When Pt₅PdCu₆ in P2/m is calculated with EAM (force field), the lowest optical phonon at the zone centre (negative if imaginary) is 59.10 cm⁻¹.
When SnHgSe₂ in R3m is calculated with LDA, the lowest optical phonon at the zone centre (negative if imaginary) is 28.80 cm⁻¹.